DFT results

Ca1 Co1 Ge2 Mn1(100) slab (I-4m2, No. 119), film thickness 5.9 Å
functional: r²SCAN
remark: doubtful
spin polarisation in the vicinity of the Fermi level: -18.25 %

Co1 Hf1 Ru1 Sc1 (F-43m, No. 216), Ir atom occupying a Co lattice site (IrCo), site fraction 1/8
functional: r²SCAN
spin polarisation in the vicinity of the Fermi level: 24.05 %
maximum atom-resolved spin moment: 1.108 Bohr magnetons

Hf1 Se2 Sn1 Te2 (P-3m1, No. 164), vanadium atom occupying a Hf lattice site, site fraction 1/4
functional: r²SCAN+D3(BJ)
spin polarisation in the vicinity of the Fermi level: 42.05 %

Fe2 La1 Ni7 Y2 (C2, No. 5)
functional: BEEF-vdW
spin polarisation in the vicinity of the Fermi level: -45.49 %
maximum atom-resolved spin moment: 2.425 Bohr magnetons